According to HSE06, TiAg2Ga (P4/mmm) has a magnetic moment of 0.32 μB per atom.
According to r2SCAN, rhombohedral Co5NiCu (11-20) (R3m, No. 160) (6.1 Å film) has a magnetic moment of 1.45 μB per atom.
At the r2SCAN+rVV10 level, trigonal RuCo2Ag (11-20) (P3m1, No. 156) (3.9 Å film) shows a magnetic moment of 1.39 μB per atom.
According to HSE06, tetragonal Sc5MnCu4 (101) (P4/mmm, No. 123) (12.5 Å film) has a magnetic moment of 0.31 μB per atom.
At the r2SCAN level, the (010) surface of CrSi2 (Fddd) (9.5 Å film) shows a magnetic moment of 0.27 μB per atom.
At the HSE06 level, rhombohedral LaFe2Si (11-20) (R-3m, No. 166) (8.1 Å film) shows a magnetic moment of 1.23 μB per atom.
At the HSE06 level, Fe10CoPd (C2/m) shows a magnetic moment of 2.64 μB per atom.
According to PBEsol+SOC, a slab cut parallel to the (001) plane of Ba2CoN2 (about 13 Å thick (on the ordered crystal's own axes), with O for the outermost N) has a magnetic moment of 0.40 μB per atom.
At the r2SCAN level, a slab cut parallel to the (101) plane of Ag2Cu3 (about 8 Å thick, with Ti for the outermost Ag) shows a magnetic moment of 0.22 μB per atom.
At the PBEsol level, rhombohedral AgMnSe2 (R3m, No. 160) (remark: not the ground state) shows a magnetic moment of 0.95 μB per atom.
According to vdW-DF2, a slab cut parallel to the (0001) plane of FeCo4 (about 8 Å thick ({111} on the underlying cubic axes), with Pt for the outermost Co) has a magnetic moment of 1.60 μB per atom.
According to PBEsol, rhombohedral NaSmTe2 (11-20) (R-3m, No. 166) (9.0 Å film) has a magnetic moment of 1.26 μB per atom.
At the r2SCAN level, monoclinic Co3NiAg2Al15 (Cm, No. 8) shows a magnetic moment of 0.13 μB per atom.
According to AM05, orthorhombic ZnVO3 (001) (Pnma, No. 62) (5.0 Å film) has a magnetic moment of 0.20 μB per atom.
At the LDA level, MoVPt2Se8 (P2) shows a magnetic moment of 0.03 μB per atom.
According to HSE06, a slab cut parallel to the (010) plane of FeCoSi (about 7 Å thick, with Hf for the outermost Co) has a magnetic moment of 0.93 μB per atom.
At the LDA level, orthorhombic CsUAuSe3 (110) (Cmcm, No. 63) (8.0 Å film) shows a magnetic moment of 0.33 μB per atom.
According to r2SCAN, Cs2RuCl6 (Fm-3m) has a magnetic moment of 0.22 μB per atom.
At the PBEsol level, monoclinic Rb2P2MnS6 (010) (P21/c, No. 14) (12.2 Å film) shows a magnetic moment of 0.45 μB per atom.
According to vdW-DF2, monoclinic BaAgCrTe3 (P21/m, No. 11) has a magnetic moment of 0.50 μB per atom.
At the LDA level, cubic TaMn (110) (Pm-3m, No. 221) (6.4 Å film) shows a magnetic moment of 0.34 μB per atom.
According to vdW-DF2, triclinic BaVSn2F8 (P-1, No. 2) has a magnetic moment of 0.25 μB per atom.
According to PBEsol, orthorhombic DyMoB4 (010) (Pbam, No. 55) (5.8 Å film) has a magnetic moment of 0.82 μB per atom.
At the LDA level, tetragonal Fe2PdB2 (P4/mbm, No. 127) shows a magnetic moment of 0.75 μB per atom.
According to PBEsol, orthorhombic Co3Si (001) (Cmcm, No. 63) (10.9 Å film) has a magnetic moment of 0.74 μB per atom.
According to HSE06, rhombohedral PdNiCu2 (R-3m, No. 166) has a magnetic moment of 0.31 μB per atom.
According to PBEsol, hexagonal TiFeP (10-10) (P-62m, No. 189) (10.2 Å film) has a magnetic moment of 0.22 μB per atom.
According to LDA, orthorhombic Ru2Co3 (110) (Immm, No. 71) (8.4 Å film) has a magnetic moment of 0.94 μB per atom.
At the r2SCAN+D3(BJ) level, an isolated sheet of rhombohedral Ag2RuBr6 (R-3, No. 148) (1 layer) shows a magnetic moment of 0.22 μB per atom.
According to PBEsol, trigonal TlCrVI6 (P312, No. 149) has a magnetic moment of 0.67 μB per atom.
According to rVV10+SOC, trigonal Li2UBr6 (P-31c, No. 163) (remark: not the ground state) has a magnetic moment of 0.20 μB per atom.
According to LDA+U, an isolated sheet of rhombohedral neptunyl(VI) fluoride (NpO2F2) (R-3m, No. 166) (3 layers) has a magnetic moment of 0.20 μB per atom.